First-principles data

Q: What does r2SCAN+D3(BJ)-ATM give for a neutral Se vacancy (site 4 of 5) in a sheet of Ga6Se5S (36-atom cell)?
A: The electron affinity is 4.6 eV.

Q: What does HISS+SOC give for the (010) surface plane of Cs2TiF4Cl2 (C2/m, No. 12) (10.3 Å film)?
A: The computed E_gap is 5.4 eV.

Task: estimate the r2SCAN+rVV10 result for the (100) surface plane of CaRhIrSn2 (P4/nmm, No. 129) (8.8 Å film).
Answer: computed E_gap 0.0 eV

Q: What does r2SCAN meta-GGA give for Y substituting for Sr in Sr2GdNbO6 (P21/c) (25% Y) (remark: doubtful)?
A: The net magnetic moment of the simulation cell (spin only) is 15 μ_B.

Q: What does HSE06 hybrid DFT give for the (001) surface plane of SrPtIn (P2_13, No. 198) (3.5 Å film)?
A: The electron work function is 3.6 eV.

Q: What does DFT (PBEsol) give for RuAgCu2 (P3m1, No. 156)?
A: The aggregate compressional wave velocity V_P is 4.998 km/s, the polycrystalline shear wave velocity is 2.348 km/s and the elastic-constant Debye temperature T_D is 331.7 K.

Task: estimate the r2SCAN meta-GGA result for an Y-on-Ir substitution in rutile-type IrO2 (1 in 8).
Answer: lattice parameter along the a axis 4.562 Å, lattice parameter c 3.197 Å, average of the 6 shortest interatomic distances from the doping site 2.153 Å and change in average atomic volume 4.497 %

Task: estimate the r2SCAN meta-GGA result for a Se-on-Nb substitution in orthorhombic perovskite KNbO3 (1 in 6).
Answer: lattice parameter along the a axis 3.985 Å, lattice parameter b 5.731 Å, lattice parameter c 5.771 Å, average of the 6 shortest interatomic distances from the doping site 2.042 Å and change in average atomic volume 1.285 %

Q: What does HSE06+D3(BJ) give for Bi2SSe2 (Cm, No. 8)?
A: The computed E_gap is 1.1 eV.

Task: estimate the HSE06 hybrid DFT result for Mg2Pb3Se3TeS (Imm2, No. 44).
Answer: absorption edge at α = 10 μm⁻¹ 2.101 eV, 589 nm reflectivity 41.09 %, n at 589 nm 4.519, 589 nm extinction coefficient 0.474, n at 193 nm 1.400 and 193 nm extinction coefficient 1.716

Q: What does LC-ωPBE give for Ru substituting for V in MgVO3 (Cmcm) (1 in 6)?
A: The computed maximum gap around the Fermi energy is 8.980 eV, the computed highest occupied to lowest unoccupied eigenvalue gap is 8.980 eV, the net magnetic moment of the simulation cell (spin only) is 7 μ_B and the maximum local spin moment is 1.073 μ_B.

Task: estimate the HSE06 hybrid DFT result for the (110) surface plane of NbV5W4 (P4/mmm, No. 123) (8.6 Å film) (remark: doubtful: it includes the strain energy of another functional's geometry).
Answer: surface energy 3.0 J m-2